Calculated properties

Crystal & Case & Method & Remark & Result \\
\hline
adsorbed SiHCl$_{3}$ on CoSi(100) (mixed Co/Si termination, CH$_{2}$CHCH$_{2}$ precoverage 3.4 nm⁻²) & supercell area of 1.17 nm² & rev-vdW-DF2 & the layer rearranges into a higher form than its reference, and a lower one may exist & minimum adsorbate–surface Si–Co distance 2.23 Å; minimum Si-Si bond length between adsorbate and surface 2.70 Å; minimum adsorbate–surface H–Co distance 1.52 Å; minimum adsorbate–surface Cl–Co distance 2.36 Å; maximum Cl–Si bond distance in the adsorbate 2.31 Å; d(Si–H) in the adsorbate 1.85 Å \\
c-C(CH$_{2}$CH$_{3}$)(SiH)CHCHCHCH on CoSi$_{2}$(110) with mixed Co/Si termination & - & rev-vdW-DF2 & - & minimum adsorbate–surface Si–Co distance 2.20 Å; minimum Si-Si bond length between adsorbate and surface 2.41 Å; minimum adsorbate–surface C–Si distance 1.94 Å; longest C–C bond in the adsorbed species 1.56 Å; d(C–Si) in the adsorbate 1.93 Å; d(Si–H) in the adsorbate 1.50 Å \\